DFT results

* scandium vanadium nitride ScVN₂ (R3̄m): PBEsol+DMFT at 600 K minimum of the magnetic-ion character at the VBM and at the CBM (DMFT, 0 if gapless or if the gap is set by a wide band) 0.00 %
* copper gallium oxide CuGa₃O₅ (P4/nmm): DFT (r2SCAN) formation energy from the elements -1.54 eV atom⁻¹
* niobium silicide Nb₄Si (P4/nbm): DFT-PBEsol formation energy from the elements -0.33 eV atom⁻¹
* Au2Ir2Te5 (C2/m): r2SCAN+rVV10 theoretical density 10.72 g/cc, formation energy with respect to competing phases 93 meV/atom, E_coh per atom 4.08 eV atom⁻¹, DOS(EF) 0.33 per eV per atom
* Sn₂BaAsN (P1): DFT (r2SCAN) atomic volume 32.5 Å^3/atom
* lithium calcium nickel oxide LiCa₆Ni₃O₁₂ (P1): DFT (r2SCAN) (remark: the magnetic order is undecided) largest atomic magnetic moment 0.83 μB, saturation magnetic polarisation Js 0.05 T, energetic preference for ferromagnetism over the lowest-lying alternative ordering 0.0 meV per magnetic atom
* Sn₂SrSb₂As₄ (P3̄m1): DFT-PBEsol magnetic moment per atom 0.00 Bohr magnetons per atom
* Ni2Ga2O5 (C2): r2SCAN+U theoretical min. direct gap 2.37 eV
* MnSnS2 (Pnma): r2SCAN+rVV10 magnetic moment per atom 0.00 Bohr magnetons per atom
* La2PdAg2Bi4 (P4/nmm): r2SCAN+rVV10 theoretical density 10.04 g/cc, formation energy with respect to competing phases 17 meV/atom, E_coh per atom 3.94 eV atom⁻¹, DOS(EF) 0.45 per eV per atom
* tungsten manganese silicide W₄MnSi₂ (Immm): DFT (r2SCAN) largest atomic magnetic moment 2.83 μB, saturation magnetic polarisation Js 0.00 T, unsigned degree of spin polarisation at EF 0.00 %
* Mn₂V₂O₇ (manganese pyrovanadate) (Fdd2): r2SCAN+U altermagnetic (AM) stabilisation energy ΔE = min(E_non-AM) − min(EAM) -0.3 meV per magnetic atom
* titanium tungsten nitride Ti₃WN₄ (Pm3̄m): DFT (r2SCAN) magnetic moment per atom 0.00 Bohr magnetons per atom
* thorium cadmium arsenide Th₅CdAs₄ (R3̄m): r2SCAN+rVV10 atomic volume 27.8 Å^3/atom
* molybdenum silicide Mo₇Si₃ (Fmmm): DFT (r2SCAN) formation energy from the elements -0.24 eV atom⁻¹
* Mn₆Ta₃Ti₃Ge₅Si (Amm2): DFT (r2SCAN) atomic volume 15.0 Å^3/atom